Q: What does DFT (r2SCAN) give for tetragonal CuCr2Se2SCl in #76?
A: The mh* along the lightest direction is 1.57 m₀, the hole effective mass in the heaviest direction is 9.56 m₀, the valence-band DOS effective mass is 2.84 m₀, the energy separation to the next band at the valence band maximum is 0.15 eV, the minimum VB1–VB2 splitting over states near the VBM is 0.05 eV and the energy separation between the VBM and the opposite-spin valence band edge is 0.23 eV.

Task: estimate the r²SCAN+rVV10 result for cubic Cs2AgRhCl6 in #225.
Answer: mh* along the lightest direction 4.92 m₀, hole effective mass in the heaviest direction 4.92 m₀, valence-band DOS effective mass 15.48 m₀, energy separation to the next band at the valence band maximum 0.00 eV, minimum VB1–VB2 splitting over states near the VBM 0.00 eV and energy separation between the VBM and the opposite-spin valence band edge 0.00 eV

Q: What does a calculation of effective masses (r²SCAN on HSE06's structure, without spin-orbit coupling) give for perovskite SrGeO3?
A: The mh* along the lightest direction is 1.71 m₀, the hole effective mass in the heaviest direction is 1.71 m₀, the valence-band DOS effective mass is 4.73 m₀, the energy separation to the next band at the valence band maximum is 0.00 eV and the minimum VB1–VB2 splitting over states near the VBM is 0.00 eV.

Task: estimate the a calculation of effective masses (r²SCAN on HSE06+D3's structure, without spin-orbit coupling) result for monoclinic ordered Hf0.5Ti0.5S3 in #6.
Answer: mh* along the lightest direction 0.39 m₀, hole effective mass in the heaviest direction 3.90 m₀, valence-band DOS effective mass 2.04 m₀, energy separation to the next band at the valence band maximum 0.32 eV and minimum VB1–VB2 splitting over states near the VBM 0.00 eV

Q: What does DFT (r2SCAN) give for monoclinic Li2ZnSiSe4 in #7?
A: The mh* along the lightest direction is 0.72 m₀, the hole effective mass in the heaviest direction is 2.08 m₀, the valence-band DOS effective mass is 1.89 m₀, the energy separation to the next band at the valence band maximum is 0.21 eV, the minimum VB1–VB2 splitting over states near the VBM is 0.01 eV and the energy separation between the VBM and the opposite-spin valence band edge is 0.00 eV.